Calculated properties

[RPBE ΔSCF on r²SCAN+rVV10 geometries] pristine (001) facet of C54-type TiSi2, surface Ti atom (bonded to 7 Si, and to F of the adsorbate; level with the adsorbate-free surface's top heavy atom; one of 2 alike) beside reacted octafluorocyclobutane (split into F (on Ti), C4F5 (on Ti) and 2 × F (on Si and Ti)), coverage 0.64 per nm² (remark: its lab check passed, but had no case like this; the thin slab distorts; the surface is metastable, as it has a lower form; other products may be lower): core-level Ti 2p3/2 binding-energy shift (relative to the substrate's own line) = 0.65 eV
[RPBE ΔSCF on r²SCAN+rVV10 geometries] bare TiN(100), surface Ti atom (bonded to 5 N, and to C of the adsorbate; 0.1 Å above the adsorbate-free surface's top heavy atom) beside intact adsorbed butanal, coverage 0.86 per nm² (remark: its lab check passed, but had no case like this): core-level Ti 2p3/2 binding-energy shift (relative to the substrate's own line) = 0.17 eV